First-principles data

Within LDA on rescaled PBEsol geometries, a (775)-oriented cubic Rh surface (space group Fm$\bar{3}$m) (stepped surface with (111) terraces, unreconstructed) (remark: not checked against measurements) is found to have a γ$_{surf}$ of 2.8 J/m2. a slab model of the tetragonal ZrO$_2$ (112) surface (P42/nmc, free-standing, 3 cation layers) (pristine surface, fixed symmetry, indexed using lattice parameters 3.6, 3.6 and 5.2 Å) was studied in r2SCAN+rVV10 (remark: not checked against measurements; keeps its phase only while its symmetry is held), where its γ$_{surf}$ (mean of both faces) equals 2.0 J/m2, its E$_{rel}$ (reference: bulk monoclinic P21/c) equals 1631.9 meV per cation, its energy relative to the most stable structure found for this film equals 229 meV per cation and its absolute vacuum-level difference between the two surfaces equals 0.00 eV. a free-standing (001) film of 6 cation layers cut from antipolar orthorhombic (Pbca) Hf0.5Zr0.5O2 (indexed on a 10.0 × 5.2 × 5.1 Å cell, Hf and Zr in alternate planes, at +3% biaxial strain, bare) was studied in r2SCAN+rVV10 (remark: not checked against measurements), where its γ$_{surf}$ (mean of both faces, relative to the equally strained crystal) equals 2.0 J/m2, its excess energy over the strain-free bulk monoclinic polymorph (P21/c) equals 686.1 meV per cation, its E$_{bulk}$(parent crystal, same strain) − E$_{bulk}$(monoclinic P21/c, unstrained) equals 111.3 meV per cation and its absolute vacuum-level difference between the two surfaces equals 0.00 eV. Within r2SCAN+rVV10//rev-vdW-DF2, the (01-11) surface of Ni2Al3 (space group P-3m1) (outer planes as cut: Al/Ni/Al/Ni at depths of 0.0/0.4/0.9/1.4 Å, axes: 4.0 × 4.0 × 4.9 Å) (remark: not checked against measurements) is found to have a γ$_{surf}$ of 2.0 J/m2. a (112)-oriented tetragonal Al$_3$Ti surface (space group I4/mmm) (axes: 3.8 × 3.8 × 8.6 Å) was studied in optB88-vdW//rev-vdW-DF2 (remark: not checked against measurements), where its γ$_{surf}$ equals 1.6 J/m2. Within r2SCAN on r2SCAN+rVV10 geometries, free-standing SnO$_2$ in the rutile structure (P42/mnm, (001) slab, thickness = 5 cation layers) (without adsorbed species) (remark: not checked against measurements) is found to have a γ$_{surf}$ (mean of both faces) of 2.2 J/m2, an energy above the bulk P42/mnm rutile phase of 1244.1 meV per cation and an absolute vacuum-level difference between the two surfaces of 0.00 eV. a (001)-oriented orthorhombic NiSi surface (space group Pnma) (outer planes as cut: Ni/Ni/Si/Si at depths of 0.0/0.7/1.3/2.2 Å, axes: 5.2 × 3.4 × 5.6 Å) was studied in rev-vdW-DF2 (remark: not checked against measurements), where its γ$_{surf}$ (at mid-range chemical potentials) equals 2.9 J/m2, its γ$_{surf}$ (Si-poor limit) equals 2.8 J/m2 and its γ$_{surf}$ (Si-rich limit) equals 3.1 J/m2. Within one-shot HSE06 on r2SCAN+rVV10 orbitals and geometries, a Pca2_1 HfO$_2$ (100) slab in vacuum (6 cation layers) (pristine surfaces, 2×1 in-plane supercell, bulk polarization along c) (remark: not checked against measurements) is found to have a γ$_{surf}$ (mean of both faces) of 1.5 J/m2, an E$_{rel}$ (reference: bulk monoclinic P21/c) of 474.1 meV per cation and a parent-crystal ΔE vs. bulk monoclinic (P21/c) of 71.9 meV per cation. Experimentally, Cu (fcc, Fm-3m) has a mean surface energy of 1.75 J/m². a (243)-oriented cubic Cu surface (space group Fm$\bar{3}$m) (stepped surface with (111) terraces, unreconstructed) was studied in RPBE on rescaled PBEsol geometries (remark: not checked against measurements), where its γ$_{surf}$ equals 1.3 J/m2. a free-standing (001) film of 6 cation layers cut from anatase (I41/amd) TiO2 (2×2 cell, with 3 NH3 taken up on each face per 57 Å² cell) was studied in PBEsol on r2SCAN+rVV10 geometries (remark: not checked against measurements), where its γ$_{surf}$ (mean of both faces, relative to the crystal and free NH3 at 0 K) equals 0.4 J/m2 and its binding energy per adsorbed NH$_3$ relative to the pristine film (negative for favorable binding) equals -0.859 eV. a freestanding (11$\bar{2}$0)-oriented film of wurtzite AlN (P63mc, 10 cation layers thick) (after adsorption of 1 HCl per 27 Å² on each of the two surfaces) was studied in PBEsol on r2SCAN+rVV10 geometries (remark: not checked against measurements), where its γ$_{surf}$ (mean of both faces, relative to the crystal and free HCl at 0 K) equals 0.8 J/m2, its E − E(bulk P63mc wurtzite + free HCl) at 0 K equals 137.4 meV per cation and its binding energy per adsorbed HCl relative to the pristine film (negative for favorable binding) equals -2.699 eV. The (110) surface of CuAl (space group C2/m) (outer planes as cut: Al/Al/Cu/Al at depths of 0.0/0.5/0.9/1.3 Å, axes: 12.1 × 4.1 × 6.9 Å) was studied in rev-vdW-DF2 (remark: not checked against measurements), where its γ$_{surf}$ (at mid-range chemical potentials) equals 1.6 J/m2, its γ$_{surf}$ (Al-poor limit) equals 1.6 J/m2 and its γ$_{surf}$ (Al-rich limit) equals 1.6 J/m2. a (110)-oriented cubic Al$_2$Pt surface (space group Fm$\bar{3}$m) was studied in RPBE//rev-vdW-DF2 (remark: not checked against measurements), where its γ$_{surf}$ equals 1.2 J/m2. Within r2SCAN+rVV10//rev-vdW-DF2, a (10$\bar{1}$2)-oriented hexagonal Si$_2$Ta surface (space group P6$_4$22) (outer planes as cut: Si2/Si/TaSi/Ta at depths of 0.0/0.5/0.9/1.3 Å) (remark: not checked against measurements) is found to have a γ$_{surf}$ (at mid-range chemical potentials) of 2.2 J/m2. Within RPBE//rev-vdW-DF2, a (100)-oriented cubic AlIr surface (space group Pm$\bar{3}$m) (outer planes as cut: Ir/Al/Ir/Al at depths of 0.0/1.5/3.0/4.5 Å) (remark: not checked against measurements) is found to have a γ$_{surf}$ (at mid-range chemical potentials) of 3.0 J/m2. Within r2SCAN+rVV10, a freestanding (0001)-oriented film of wurtzite GaN (P63mc, 2 cation layers thick) ((2×2) surface cell, OH⁻ on the positive face and H⁺ on the negative face, 3 of each added per 35 Å²) (remark: not checked against measurements) is found to have a γ$_{surf}$ (mean of both faces, relative to the crystal and free H2O at 0 K) of 0.3 J/m2 and an E − E(bulk P63mc wurtzite + free H$_2$O) at 0 K of 160.4 meV per cation. Within r2SCAN+rVV10//rev-vdW-DF2, the (211) surface of RhAl (space group Pm-3m) (remark: not checked against measurements) is found to have a γ$_{surf}$ of 2.6 J/m2. a (101)-oriented tetragonal Al$_3$Zr surface (space group I4/mmm) (outer planes as cut: Zr/Al/Al/Al at depths of 0.0/0.5/1.0/1.5 Å, axes: 4.0 × 4.0 × 17.3 Å) was studied in rev-vdW-DF2 (remark: not checked against measurements), where its γ$_{surf}$ (at mid-range chemical potentials) equals 2.2 J/m2, its γ$_{surf}$ (Al-poor limit) equals 2.1 J/m2 and its γ$_{surf}$ (Al-rich limit) equals 2.2 J/m2. a free-standing (001) film of 6 cation layers cut from β (C2/m) Ga2O3 (indexed on a 12.2 × 3.0 × 5.8 Å cell, in-plane lattice relaxed, with areas as cut, bare) was studied in PBEsol on r2SCAN+rVV10 geometries (remark: not checked against measurements), where its γ$_{surf}$ (mean of both faces) equals 1.4 J/m2, its energy relative to the bulk β (C2/m) phase equals 272.6 meV per cation and its absolute vacuum-level difference between the two surfaces equals 0.00 eV. Within one-shot HSE06 on r2SCAN+rVV10 orbitals and geometries, a free-standing (0001) film of 8 cation layers cut from α (corundum, R-3c) Al2O3 (indexed on a 4.8 × 4.8 × 13.0 Å cell, with 1 × (O replaced by 2 F) on each face per 20 Å² cell) (remark: not checked against measurements) is found to have a γ$_{surf}$ (mean of both faces, relative to the crystal and free HF and H2O at 0 K) of 0.0 J/m2, an energy relative to the bulk α (corundum, R-3c) phase and free HF and H2O at 0 K of -4.8 meV per cation, a reaction energy relative to the bare film per O replaced by 2 F, consuming HF and releasing H$_2$O (negative if favorable) of -2.165 eV and an ionization energy shift with respect to the bare film (referenced to the bulk band edge, average of both faces) of 3.79 eV.